1. OH* on hfac-precovered Ir(211) (1.6 hfac/nm²), 1.82 nm² cell, hfac: hexafluoroacetylacetonate: rev-vdW-DF2 (remark: this method missed its lab check on clean surfaces) E_form using H2O gas and H2 gas as references -0.65 eV
2. monoclinic zirconia [P21/c, no. 14], pair made of an O self-interstitial and Ta on the Zr site, charge 0, spin 1/2, about C1 symmetry, nucleus: Zr with 8 O at 2.08 to 2.36 Å, 2.11 Å from the atom with the most spin: PBEsol on HSE06 geometries (remark: this charge is never the stable one) ⁹¹Zr quadrupole coupling constant C_Q 26.1 MHz, net unpaired spin inside the atomic Voronoi polyhedron -0.013 electrons
3. interstitial H near the interface of pseudomorphic Ge on Si(001), d = 4.1 Å into Si from interface 1, 2-fold Si coordination for q = +1, 1-fold for q = -1: HISS (remark: one site in one model; one charge is only metastable; the same calculation in HSE06 missed its lab check) trap energy E_T − E_V for the 0/-1 transition, referenced to the Ge valence band -0.10 eV
4. GaAs (F-43m) with B on 3.12% of the Ga sites (6.9×10²⁰ cm⁻³), periodic array of neutral dopants, at the undoped r2SCAN lattice, no spin-orbit coupling: HSE06 on r2SCAN geometries (remark: not checked against measurements) doped-to-undoped conduction band velocity ratio at the filling level for one electron per dopant, corrected for supercell band folding 0.98, spectral weight of the unfolded conduction band at the level corresponding to one electron per dopant 86 %, B-derived fraction of the conduction band (CB) at the nominal Fermi level for one electron per impurity 3.8 %, host CB weight on the substitution site before doping (at E_F for one electron per dopant) 1.9 %
5. the aqueous cleavage of the Mo-O bond of MoO2(OH)-OMoO2OH (a cluster model of MoO3) by HF2⁻ with NH4⁺, 3 further explicit waters, etchant at 1 mol/L, its parts already together, a path on which the metal first binds the new group: ωB97M-V/SMD//B3LYP-D4 (remark: this method missed its lab check; a lower path may exist; the metal has fewer neighbors than in many solids, so may react far more easily than its film; the metal may hold too few waters; ωB97M-V's barriers on metals are below measured ones; forms with a further bridge, which can be much lower, were left out) Δ‡G at 25 °C (greatest increase from the reactants or any preceding local minimum) 42.2 kJ mol⁻¹, common logarithm of the transition-state theory (TST) rate per bond per second with 1 molar pre-associated etchant at 25 °C 5.4
6. β-silicon nitride, pair made of a N vacancy and C on the N site, first N site 3-coordinate by Si, mean 1.74 Å, second N site 3-coordinate by Si, mean 1.74 Å, spin-only moments 0 μB (charge -2) and 1 μB (charge -3): r2SCAN + one-dimensional multiphonon theory with HSE06 coupling (remark: the pair isn't bound at some charges; the repulsion is overstated; depends on where the coupling is taken; such values missed their lab check badly, and real capture can be far faster) direct nonradiative multiphonon electron capture cross section at T = 300 K, initial charge state -2 1.2e-24 cm²
7. otherwise H-saturated Si(110), reaction GeCl4(g) → GeCl3* + Cl* (dissociative adsorption) at two top atoms that face each other across a trough (bare Si and bare Si), 1.25 nm² surface cell: transition-state theory on r2SCAN+rVV10 (remark: this method missed its lab check on barriers) log10(rate/s⁻¹) per free site from the gas at 1 Torr, 400 °C 4.1, log10(rate/s⁻¹) per free site from the gas at 1 Torr, 600 °C 3.7, log10(rate/s⁻¹) per free site from the gas at 1 Torr, 800 °C 3.5, log10(rate/s⁻¹) per free site from the gas at 1 Torr, 1000 °C 3.5
8. Al3GaP4 [P-43m, no. 215], Li on the Al site, ordered phase of the alloy: DD-RSH-CAM (remark: not converged with the cell's size) (0/+4) thermodynamic transition level above the valence band edge 0.40 eV, (0/+4) thermodynamic transition level below the conduction band edge 2.06 eV, (-1/0) thermodynamic transition level above the valence band edge 0.49 eV, (-1/0) thermodynamic transition level below the conduction band edge 1.97 eV